[PBEsol ΔSCF on r2SCAN geometries] amorphous Al2O3 sandwiched between W(110) electrodes with 6.2 additional O atoms/nm², added Si atom (bonded to 4 O at 1.60 to 1.66 Å; 3.1 Å into the amorphous Al2O3 from the electrode's outer plane) at Si on Al's site (3.1 Å into the amorphous Al2O3 from the electrode's outer plane) in a stack (remark: atoms' shifts narrowly missed their lab check; one small model of the interface; the stack has a lower, rebuilt form; includes a wider rearrangement of the stack; the oxide's binding energies are probably too high): Si 2p CEBE (zero at E_F, scale calibrated to one measured line) = 103.24 eV